When calcium tellurate [I4$_{1}$/a, tetragonal] is calculated with HSE06@PBE, the calculated largest spacing between adjacent energy levels near the Fermi level is 4.085 eV and the calculated energy separation between the highest filled and lowest empty states is 4.085 eV.
We ran DFT-PBEsol on Zn substituting for B (site 1 of 2) in SnB4O7 [Pmn21] (1 in 16) (remark: doubtful: the cell isn't fully relaxed) and found that its total spin moment per cell is 0.559 μB and its maximum atom-resolved spin moment is 0.075 μB.
When Sr6Se2TeS3 [Cm] is calculated with evGW@r²SCAN, the calculated bandgap energy is 3.68 eV.
We ran PET-OMat-S (machine-learned potential) on the (101) facet of TiTa$_{4}$Mo$_{5}$ [P4/mmm, tetragonal] (9.4 Å thick film) and found that its surface energy per unit area is 2.88 J/m2.
When the (010) facet of scandium sesquitelluride [P2$_{1}$/m, monoclinic] (10.1 Å thick film) is calculated with DFT (LDA) (remark: doubtful: it includes the strain energy of another functional's geometry), the surface energy per unit area is 0.71 J/m2.
We ran HSE06+D3(BJ) on ZrTaSe$_{2}$Te$_{2}$ [P$\bar{3}$m1, trigonal] and found that its c$_{33}$ is 79.44 GPa, its c$_{44}$ is 31.94 GPa and its VRH Poisson's ratio is 0.175.
When Hf$_{2}$TaS$_{4}$Se$_{2}$ [P3m1, trigonal] is calculated with rVV10, the a-axis lattice constant is 3.626 Å and the unit cell dimension c is 17.98 Å.
When the (100) facet of Pd$_{4}$Au$_{5}$ [I4/mmm, tetragonal] (8.5 Å thick film) is calculated with HSE03, the electron work function is 5.04 eV.